DFT results

CoFePd6 in P4/mmm, No. 123 was studied in DFT (r2SCAN) (remark: metallic, and in good metals electrons carry most of the heat), where its Pugh ratio (K/G) equals 2.86, its longitudinal wave velocity equals 4.94 km/s, its shear-wave speed c_s equals 2.41 km/s, its average sound velocity equals 2.71 km/s, its θ_Debye equals 332 K and its theoretical minimum κ_L equals 0.92 W m-1 K-1.

C20H14S2 in P-1, No. 2 was studied in r2SCAN+rVV10, where its conduction-band effective mass at 15° from [110] equals 5.0 m_0 and its effective mass m_n* for electrons 8° away from the c axis equals 9.2 m_0.